formula  case  method  remark  Er effective coordination number  maximum Er displacement from the ideal position [angstrom]  maximum O displacement from the ideal position [angstrom]  mean hydrogen–ligand distance [angstrom]  d_min of H bonds [angstrom]  H effective coordination number
16-formula-unit anatase TiO₂ cell containing 1 substitutional Er_Ti and 1 interstitial H_i  lowest arrangement found, stress-free, space group Pm  r2SCAN+rVV10  not checked against measurements  5.9  0.01  0.53  0.973  0.973  1